Simulation summary

Mg₂MoGa₃ (space group Cmcm) was studied in DFT-r2SCAN, where its elastic constant (C11) equals 153 GPa, its elastic constant (C12) equals 71.5 GPa, its elastic constant (C13) equals 47.5 GPa, its elastic constant (C22) equals 230 GPa, its elastic constant (C23) equals 40.2 GPa and its elastic constant (C33) equals 180 GPa.